Computed values

compound; space group; system; theory; remark; defect formation enthalpy ΔH_f [eV]
ordered Si₀.₇₅Ge₀.₂₅O₂; Cmmm; Ge_Si× center (site 1 of 2), 24-atom simulation cell, with respect to the elemental phases; SCAN; doubtful: it includes the strain energy of another functional's geometry; 3.29
SnGeCSi5; P1; neutral Ge-on-C antisite, 32-atom cell, from the pure elements; optB88-vdW; doubtful: it includes the strain energy of another functional's geometry; -0.77
Zn₆Cd₂S₇Se; P3m1; V_Zn× center (site 3 of 6), 48-atom simulation cell, with respect to the elemental phases; GGA-PBEsol; -; 3.96
Al₆PAs₃Sb₂; Pmm2; V_Al× center (site 1 of 6), 24-atom simulation cell, with respect to the elemental phases; SevenNet-0 (machine-learned potential); -; 2.87